DFT results

We ran DFT (r2SCAN) on a regular O atom near the interface of SiO2 on Si0.5Ge0.5(001) strained to Si (0.1 Å into the Si0.5Ge0.5 from interface 2, total charge +1, reaction: H in a bond of the channel → H on the interface's O) (remark: one path at one site in one model; not checked against measurements) and found that its reaction energy (final less initial state) is 0.11 eV.